Computed values

OFR2 gives Pt₅Zn₃ (space group #65) a near-Fermi-level density of states (DOS, window half-width ≈ 0.4 eV) of 0.509 states/eV per atom.
HSE12s gives a neutral Pd vacancy (site 3 of 5) in NbFePd14 (space group P4/mmm) (32-atom cell) (remark: doubtful: the cells may be in different spin or electronic states, so their differences needn't come from the stated change) a near-Fermi-level density of states (DOS, window half-width ≈ 0.4 eV) of 0.529 states/eV per atom, a spin polarization ratio near the Fermi energy of -21.92 %, a total magnetization of the cell of 9.45 μB and a highest spin magnetic moment among all atomic sites of 3.774 μB.
SOGGA11 predicts that a neutral yttrium vacancy (V_Y) in Mg₃Y₂Cu (space group #166) (24-atom host supercell) has a near-Fermi-level density of states (DOS, window half-width ≈ 0.4 eV) of 0.945 states/eV per atom.
r²SCAN gives InBPAs (space group #25) a near-Fermi-level density of states (DOS, window half-width ≈ 0.4 eV) of 0.058 states/eV per atom.
MS-B86bl predicts that ZrFe₃B₂ (space group #191) has a near-Fermi-level density of states (DOS, window half-width ≈ 0.4 eV) of 0.629 states/eV per atom, a spin polarization ratio near the Fermi energy of -38.93 % and a highest spin magnetic moment among all atomic sites of 1.039 μB.
HSE predicts that a neutral Zn-on-Hf antisite in HfZnGa6 (space group P4/mmm) (32-atom cell) has a near-Fermi-level density of states (DOS, window half-width ≈ 0.4 eV) of 0.324 states/eV per atom.
r²SCAN predicts that a neutral Si vacancy in TcSi (space group P213) (32-atom cell) has a near-Fermi-level density of states (DOS, window half-width ≈ 0.4 eV) of 0.707 states/eV per atom.
r²SCAN predicts that a neutral aluminum vacancy (V_Al) (site 1 of 9) in Pt₅NiAl₉ (space group #156) (45-atom host supercell) has a near-Fermi-level density of states (DOS, window half-width ≈ 0.4 eV) of 0.228 states/eV per atom.